According to r²SCAN, Ga2ZnIr4Mg (001) [P4/mmm] (outermost layer MgGa, subsurface 2 Ir and, on the other side, outermost layer 2 Ir, subsurface ZnGa) has a mean surface energy of 2.47 J/m² and a mean tensile surface stress averaged over directions of 1.3 N/m. According to r²SCAN, Zn3Ce (100) [Pnma] (outermost layer Zn, subsurface Zn and CeZn) has a surface energy of 1.2 J/m2. According to r²SCAN with HSE06 band edges, the point defect B_Zr in monoclinic ZrO2 [P21/c] has a unpaired electrons (charge +2) of 1, a unpaired electrons (charge +1) of 0.00, a unpaired electrons (charge 0) of 1 and a unpaired electrons (charge -1) of 0.00. At the r²SCAN+rVV10 level, Sr2CaN [Immm] shows a nearest neighbours (Ca–N) of 2.48 Å and a nearest neighbours (Sr–N) of 2.62 Å. At the r²SCAN+U level, Ti10BaO20 (01-1) [P-1] (outermost layer Ba, subsurface 5 O) shows an outer atoms move out from slab middle (Ba) of -0.48 Å. At the HSE06 level, CrCaP2O7 (001) [P-1] (outermost layer O, subsurface O, from the bulk band edges) shows an ionization energy of 6.5 eV. At the r²SCAN with HSE06 band edges level, the point defect N_S in CaS2C2N2 [C2/c] shows an emission width at 300 K (electron capture at charge 0) of 0.58 eV. According to HSE06, the (Ga_Ge + As_Ge) complex in tetragonal GeO2 (remark: at or just beyond a band edge in HSE06) has a transition level above valence band (0/-2) of 4.00 eV and a transition level below conduction band (0/-2) of -0.27 eV. At the HSE06 level, the (Sn_Ga + S_As) complex in zinc-blende GaAs shows a binding energy (positive if they attract) (Fermi level at the valence band's top) of -0.48 eV, a binding energy (positive if they attract) (Fermi level at mid-gap) of -0.48 eV, a binding energy (positive if they attract) (Fermi level at the conduction band's bottom) of 0.47 eV and a binding energy (positive if they attract) (between neutral defects) of 0.47 eV. According to r²SCAN+rVV10 with HSE06 band edges, interstitial Ba in BaBi2O4 [C2/m] (remark: further charges may be stable) has a transition level above valence band (+2/+1) of 3.62 eV, a transition level below conduction band (+2/+1) of 0.10 eV and a transition level below conduction band (+1/0) of 0.02 eV. At the r²SCAN+U level, Magnéli phase Ti6O11 shows a net magnetic moment of 0.0 μB/atom. At the r²SCAN+U level, Fe and W on each other's sites in WFeBa2O6 [Immm] (charge: 0) shows an energy to exchange two nearby atoms of 1.84 eV. At the r²SCAN level, CsC2O2 (111) [C2/m] (outermost layer O, subsurface C) shows a filled surface states above valence top of 0.10 eV and a tensile surface stress averaged over directions of 0.0 N/m. According to r²SCAN, Co2Zr2Sc3 (20-1) [C2/m] (outermost layer Zr, subsurface Sc) has a moment within spheres of topmost atoms (Co) of 0.11 μB. According to r²SCAN, In3Ni2Y3 (10-10) [P-62m] (outermost layer In, subsurface Ni) has a work function of 4.3 eV. At the HSE06 level, the (10-2) surface of CaZrGeO5 [P-1] (ending in O over O and O, from the bulk band edges) shows an ionization energy of 8.9 eV.